| Formula | Case | Functional | Remark | Thermodynamic transition level ε(+2/+1) relative to the 4H-SiC valence band maximum [eV] | Thermodynamic transition level ε(+1/0) relative to the 4H-SiC valence band maximum [eV] |
|---|---|---|---|---|---|
| C_Si near the interface of SiO₂ with the polar (0001) and (000-1) faces of 4H-SiC | d = 0.8 Å into 4H-SiC, interface 1: SiO₂/Si-face 4H-SiC(0001) | HISS | one site in one model; a metastable level in HSE06; includes a wider rearrangement of the stack; its depth differs with its charge; the same calculation in HSE06 missed its lab check | 1.06 | 0.63 |